{"formula": "Rh6Co5Si", "sg": "P4/mmm", "case": "no spin", "xc": "r²SCAN", "crystal density [g/cm^3]": 10.79, "cohesive energy E_c [eV atom⁻¹]": 4.98, "density of states at the Fermi energy [per eV per atom]": 1.426}
{"formula": "AlInO3", "sg": "C2/m", "xc": "r²SCAN", "crystal density [g/cm^3]": 5.35, "cohesive energy E_c [eV atom⁻¹]": 5.45}
{"formula": "SnRbGeSiP3", "sg": "Pnma", "xc": "r2SCAN+rVV10", "crystal density [g/cm^3]": 3.67, "decomposition energy ΔE_d (compound minus competing phases) [meV/atom]": -11, "cohesive energy E_c [eV atom⁻¹]": 3.74}
{"formula": "Ta24BeBa5O66", "sg": "P1", "xc": "r²SCAN", "crystal density [g/cm^3]": 7.91, "decomposition energy ΔE_d (compound minus competing phases) [meV/atom]": 27, "cohesive energy E_c [eV atom⁻¹]": 7.24}